- Cu16Cd8Sn7MoTe24Se7F (space group Cm): DFT-HSE06 calculated bandgap energy 0.4 eV
- monoclinic K₂CdO₂ (space group P2₁/c, monoclinic): DFT-HSE06 calculated bandgap energy 1.9 eV
- tetragonal CuMg₇Zn₈Be₁₅AlTe₃₂ (space group P4̄2m, tetragonal): DFT-r2SCAN calculated bandgap energy 2.2 eV
- monoclinic Bi₂RhIrSe₂ (space group P2₁, monoclinic): r2SCAN+rVV10 calculated bandgap energy 0.4 eV
- tetragonal AgMg₂AlTe₄ (space group I4̄2m, tetragonal): DFT-HSE06 calculated bandgap energy 2.7 eV
- rhombohedral Li₃GaO₃ (space group R3̄, rhombohedral): DFT-HSE06 calculated bandgap energy 5.8 eV
- monoclinic K₆Si₂H₅S₄F (space group P2₁, monoclinic): an optimally tuned hybrid calculated bandgap energy 6.2 eV
- rhombohedral Cr₁₈Si₅O₃₃(CH₃)₅(BO₃) (space group R3, rhombohedral): r2SCAN+U+rVV10 calculated bandgap energy 3.0 eV
- monoclinic ScSe₂ (space group C2/m, monoclinic): DFT-HSE06 calculated bandgap energy 0.9 eV
- hexagonal PdAuAl (space group P6̄2m, hexagonal): r2SCAN+rVV10 calculated bandgap energy 0.0 eV
- orthorhombic Sr₂GeO₄ (space group Pnma, orthorhombic): DFT-HSE06 calculated bandgap energy 5.5 eV
- Nb10S16F3 (space group P3m1): r2SCAN+rVV10 calculated bandgap energy 0.0 eV